Computed values

Fe2Ni [I4/mmm], (110) surface, 6.9 Å film
functional: PET-OMat-S (machine-learned potential)
surface energy: 2.5 J/m2

Ag3In4Sb [Pm, #6], substitutional Pb impurity at the Ag site (next to 1 Ag and 6 In), 8.33% Pb
functional: DFT-LDA
density of states within about 0.4 eV of the Fermi level: 0.362 states/eV per atom

GaAlN2 [P3m1, #156]
functional: HSE06@PBE
calculated smallest direct gap: 3.986 eV

In4GaAs2Bi3 [I-4m2, #119], (100) facet, 6.9 Å film
functional: r²SCAN
remark: doubtful
density of states within about 0.2 eV of the Fermi level: 0.115 states/eV per atom

Be2Ir4GaAl [R-3m, #166], neutral vacancy on the Be sublattice, 32-atom cell, from the pure elements
functional: r²SCAN
formation energy: 2.8 eV

vanadium dioxide(B), (001) facet, 12.3 Å film
functional: r2SCAN+D3(BJ)-ATM
magnetic moment: 0.3 μB/atom

potassium yttrium tetrafluoride (KYF4) [R-3m, #166], substitutional Sr impurity at the K site, 1 in 4
functional: GGA-PBE
lattice constant a: 4.039 Å
lattice constant c: 20.67 Å
mean distance from the doped site to its 6 nearest neighbours: 2.493 Å
change in volume per atom: -1.551 %

Sc6In2CN [Fm-3m], Cd substituting for In, 1 in 8
functional: r²SCAN
substitution energy: 0.8 eV

BiPd [P63/mmc, #194]
functional: GGA-PBE
density of states within about 0.4 eV of the Fermi level: 0.506 states/eV per atom

TaMoSe4 [Cm], sheet, 1 layer
functional: r2SCAN+rVV10
work function: 5.6 eV

TaSiAs [P4/nmm, #129], (100) facet, 8.7 Å film
functional: r²SCAN
mean distance to the nearest neighbour: 2.572 Å
distance between the film's outermost nuclei: 7.026 Å
shortest distance between two atoms: 2.460 Å

GaScAl2O6 [R3, #146]
functional: GGA-PBEsol
hole mass (harmonic mean over directions): 1.624 m_e
energy of mixing from GaAl3O6 and GaSc3O6 in the R3 structure: 33.85 meV/atom